DFT results

- YPb2NbO6 [Amm2, no. 38]: PBEsol density ρ 7.447 g/cm³, mean nearest-neighbour distance 2.044 Å, length of lattice vector a 8.034 Å, b lattice parameter 6.113 Å, c-axis lattice parameter 6.285 Å, average nearest-neighbor distance at the 6-coordinate Y site 2.225 Å
- GeCO4 [F-43m, no. 216]: r2SCAN density ρ 2.760 g/cm³, mean nearest-neighbour distance 1.425 Å, length of lattice vector a 7.098 Å, average nearest-neighbor distance at the 4-coordinate C site 1.370 Å